First-principles data

free pair of neutral oxygen and rubidium atoms, pair energy minus the sum of the isolated-atom energies, lowest state found by scalar-relativistic ωB97M-V (remark: not checked against measurements) → interaction potential at an internuclear distance of 0.15 Å 9846.5 eV, interaction potential at an internuclear distance of 0.2 Å 5728.7 eV, interaction potential at an internuclear distance of 0.25 Å 3690.5 eV, interaction potential at an internuclear distance of 0.3 Å 2442.4 eV, interaction potential at an internuclear distance of 0.35 Å 1665.7 eV, interaction potential at an internuclear distance of 0.4 Å 1171.8 eV
AlMe2(OiPr) adsorbed on bare CoSi2(111), ending in a Si-Co-Si trilayer, adsorbed without dissociation, 0.91/nm² by vdW-DF2 (remark: not checked against measurements; counts from the monomer, though the vapour can be largely dimers; at best metastable, as a reacted form is lower in r2SCAN+rVV10) → adsorption energy E_ads (negative = exothermic) -1.26 eV
tricarbonyl(2,3-dimethylbutadiene)ruthenium adsorbed on bare Ru(0001), adsorbed without dissociation, 0.99/nm² by vdW-DF2 (remark: the same calculation in r2SCAN+rVV10 missed its lab check; at best metastable, as a reacted form is lower in r2SCAN+rVV10) → adsorption energy E_ads (negative = exothermic) -1.36 eV
bare NiSi(010), in the setting Pnma, whose b is the shortest axis, C atom (bonded to 3 H and C) of intact adsorbed Pt(MeCp)Me3, coverage 0.89 per nm² by RPBE ΔSCF on r²SCAN+rVV10 geometries (remark: its lab check passed, but had no case like this; the thin slab distorts; the surface is metastable, as it has a lower form; partly dissociated, with a bond stretched by over 18%; at best metastable, as a reacted form is lower; a charge-transfer final state, so the main line may lie higher) → BE(C 1s) relative to the Fermi edge with single-line experimental calibration 285.28 eV
hydrogenated amorphous silicon carbide (a-SiC:H, 42 at.% H, Si₄₀C₄₄H₆₀ cell), one H2O molecule by PBE0-D3(BJ) on r²SCAN+rVV10 geometries (remark: not checked against measurements; the glass is a bond-switching model) → energy of solution at the energetically preferred site (w.r.t. the free gas, negative means bound, median of 5 model cells) -0.38 eV
niobium trialuminide (NbAl₃) (No. 139), (100) cleavage, D022 structure, cut between atomic planes 1.92 Å apart, with Nb and Al outermost on both sides by r2SCAN meta-GGA → cohesive stress at a rigid separation of 0.15 Å 14.2 GPa, cohesive stress at a rigid separation of 0.3 Å 23.7 GPa, cohesive stress at a rigid separation of 0.45 Å 29.3 GPa, cohesive stress at a rigid separation of 0.6 Å 31.5 GPa, cohesive stress at a rigid separation of 0.64 Å 31.6 GPa, cohesive stress at a rigid separation of 0.8 Å 30.6 GPa
amorphous indium gallium zinc oxide with an atomic ratio of In:Ga:Zn = 1:1:2, O atom (bonded to 1 In, 1 Ga and 2 Zn; to 1 In, 1 Ga and 1 Zn without the defect; 2.98 Å from the defect) at interstitial H (charge -1; as H on metal; nearest metals Ga at 1.6 Å, Zn at 2.1 Å, Zn at 3.0 Å, In at 3.2 Å and Zn at 3.3 Å) by r2SCAN meta-GGA (remark: not checked against measurements; a learned potential made the glass; usually not the lowest form at this charge; includes a lasting rearrangement of the glass; without the cell's charged background, about 0.2 eV higher per unit of positive charge; with the core hole its sign may differ) → O 1s BE shift (initial state only) vs. mean O BE of the defect-free film -0.09 eV, O 1s BE shift (initial state only, same atom, defective minus pristine) 0.28 eV
reaction Si(SH)₄(g) + e⁻ → Si(SH)₃⁻(g) + SH(g) by CCSD(T)//ωB97X-D3(BJ) (remark: not checked against measurements) → 0 K thermochemical threshold energy 1.37 eV
amorphous In-Ga-Zn oxide (In:Ga:Zn = 1:1:4), O atom (bonded to 1 In and 3 Zn; 3.28 Å from the defect) at an O vacancy (charge 0; the missing O was bonded to 4 Zn; nearest metals Zn at 1.5 Å, Zn at 1.8 Å, Zn at 1.9 Å, Zn at 3.2 Å and Zn at 3.3 Å) by LAK on r²SCAN geometries (remark: such values missed their lab check; a learned potential made the glass) → ¹⁷O QCC (C_Q) 2.08 MHz
MeOH adsorbed on bare α-quartz SiO2(0001), closed by siloxane bridges, adsorbed without dissociation, 0.70/nm² by RPBE-D3//r²SCAN+rVV10 (remark: not checked against measurements) → adsorption energy E_ads (negative = exothermic) -0.28 eV
a free-standing (111) film of 5 cation layers cut from cubic P-43m HfO2, with 2 × (O replaced by NH) on each face per 44 Å² cell by r²SCAN+rVV10 (remark: not checked against measurements; the film left that phase as it relaxed, and what it became depends on the search; sensitive to the arrangement of H; the k-mesh can miss a band edge) → ionization energy of the surface with the higher vacuum level 6.09 eV, depth of the valence band maximum below the lower of the two surface vacuum levels 4.15 eV, E_vac − E_CBM at the surface with the higher vacuum level 3.31 eV, E_vac − E_CBM on the side where the vacuum level is lower 1.38 eV, calculated band gap (counting any surface states) 2.8 eV
rock-salt TaN(111)–fcc Rh(111) boundary where TaN ends in a plane of N atoms, bottom-up sequence, lattice matching 3:4 (surface cells), largest strain 0.1%, in-plane rotation of close-packed rows 30° per successive crystal by r2SCAN meta-GGA (remark: an idealized interface; a lower structure may exist) → interlayer spacing (between the lower TaN and the upper Rh) 1.96 Å, shortest N–Rh distance across the interface between the lower TaN and upper Rh slabs 2.06 Å, shortest Ta–Rh distance across the interface between the lower TaN and upper Rh slabs 2.84 Å
reaction Rh(cod)Cp(g) + 69/4 O2(g) → Rh(s) + 13 CO2(g) + 17/2 H2O(g), cod: 1,5-cyclooctadiene by CCSD(T) with measured sublimation enthalpies → ΔHr at 298 K -76.98 eV
*CH₂ → *CH + *H on the Al/Co-terminated CoAl(110) facet by harmonic transition-state theory on RPBE//rev-vdW-DF2 → log10 k_fwd (s⁻¹) at 200 °C 12.8, log10 k_fwd (s⁻¹) at 300 °C 12.8, log10 k_fwd (s⁻¹) at 400 °C 12.9, log10 of the reverse rate constant in s⁻¹ at 300 °C, per site at unit coverages 7.1
the aqueous cleavage of the Ge-H bond of GeH(SiH3)(OH)-H (a cluster model of SiGe) by OH⁻, 3 further explicit waters, etchant at 1 mol/L, associative path by DLPNO-CCSD(T)/CBS//B3LYP-D4 plus ωB97M-V/SMD solvation (remark: this method missed its lab check) → relative Gibbs energy of the pre-reactive complex (25 °C, separated reactants as zero) 12.0 kJ/mol, free energy of TS1 (Ge–O formation with H transfer) relative to the isolated reactants at 25 °C 50.0 kJ/mol, ΔG of the first intermediate (adduct) vs. separated reactants at 25 °C 42.3 kJ/mol, ΔG(separated reactants → Int2) at 25 °C, with the bond cleaved and a new substituent on the central atom 96.0 kJ/mol, Gibbs free energy of TS3 (H transfer) relative to the separated reactants at 25 °C 99.8 kJ/mol, Gibbs free energy of the product complex relative to the separated reactants at 25 °C 4.0 kJ/mol
bixbyite-structure In₂O₃(111) fluorinated to 3.4 F per nm², ligand transfer F* + SiCl4 → Cl* + SiFCl3, which hands Cl to a top In atom (originally bonded to 3 O and 3 F), 1.78 nm² surface cell by HSE06-D3(BJ)//r²SCAN+rVV10 (remark: not checked against measurements) → E_ads of the reactant prior to reaction (more negative = stronger binding) -0.59 eV, reaction energy at infinite separation of both reactants and products -1.01 eV, energy of the adsorbed products relative to the separated reactants, before desorption -1.61 eV, desorption energy of the volatile product 0.60 eV
(110) CuI, reaction Cu(py)* + I* → Cu vacancy + CuI(py)(g) (py = pyridine) at a top Cu atom (originally bonded to 3 I), 1.52 nm² surface cell by r²SCAN+rVV10 (remark: not checked against measurements; includes a rearrangement of the surface; the vacancy's form may be peculiar to r2SCAN+rVV10) → ΔE_des of the etch product 2.67 eV
gas-phase ion-pair formation e⁻ + TiEtCl3 → TiCl3⁻ + C2H5⁺ + e⁻ by ωB97M-V//ωB97X-D3(BJ) (remark: not checked against measurements; unsure, as CCSD(T) disagrees) → 0 K thermochemical threshold energy 7.80 eV
reaction [In(H₂O)₆]³⁺ + Cl⁻ ⇌ [InCl(H₂O)₅]²⁺ + H₂O in aqueous solution by ωB97M-V/SMD//B3LYP-D4 with 12 explicit outer waters plus a DLPNO-CCSD(T) correction found without them (remark: the same calculation in ωB97M-V/SMD missed its lab check; the method's mean absolute error on like measurements is 2.3 log units) → log10 of the association constant at 25 °C 3.2
monoclinic zirconia, C–vacancy pair moving on the O sublattice, path: the lowest for long-range travel along one line, charge 0 by r2SCAN meta-GGA (remark: not checked against measurements) → lowest eigenvalue of the saddle-point elastic dipole tensor relative to the orientation-averaged ground state (positive for lattice expansion) -11.0 eV, ΔP2 (ΔP1 ≤ ΔP2 ≤ ΔP3), principal values of the saddle-point elastic dipole minus the orientation-averaged ground-state dipole, positive = expansive 15.0 eV, max. principal value of the migration dipole tensor, transition state minus orientational average of the ground state (> 0 for expansion) 18.9 eV
α-silicon nitride, substitutional As impurity at the N site, at the 6c position, 3 × Si at ⟨d⟩ = 1.73 Å by r2SCAN meta-GGA → minimum As–N interatomic distance in charge state +4 2.14 Å, arsenic displacement from the lattice site in the +4 charge state 1.96 Å, minimum As–N interatomic distance in charge state +2 2.16 Å, arsenic displacement from the lattice site in the +2 charge state 1.02 Å, minimum As–Si interatomic distance in charge state +1 2.16 Å, arsenic displacement from the lattice site in the +1 charge state 0.65 Å
H-passivated Si(001)-2×1, except at the reaction site, with a single Ge atom in the closest non-bonded top-layer site of the same type, reaction Si2H6(g) → SiH3* + SiH3* (dissociative adsorption) at the two atoms of one dimer (bare Si and bare Si), 2.36 nm² surface cell by HSE06-D3(BJ)//r²SCAN+rVV10 with a CCSD(T) cluster correction (remark: not checked against measurements) → adsorption energy before reaction, E(adsorbed) − E(separated) -0.42 eV, E_rxn (product vs. separated reactants) -2.76 eV
clean TiN(100), reaction TiI4 → TiI3* + I*, A = 1.16 nm², P = 10 Pa by transition-state theory on r²SCAN+rVV10 (remark: this method missed its lab check on sticking probabilities; the product can fall back, so it assumes a further step that takes 1 s) → log10(r_net / s⁻¹) per site at 150 °C, competing reactions neglected -7.3, log10(r_net / s⁻¹) per site at 250 °C, competing reactions neglected -5.7, log10(r_net / s⁻¹) per site at 350 °C, competing reactions neglected -4.7, log10(r_net / s⁻¹) per site at 450 °C, competing reactions neglected -3.9
gas-phase reaction Cu(P(CH3)3)(acac) → Cu(P(CH3)3) + acac, acac: acetylacetonate by ωB97M-V//PBE0-D3(BJ) (remark: not checked against measurements) → heat of reaction, ΔH, at 298 K 421.3 kJ/mol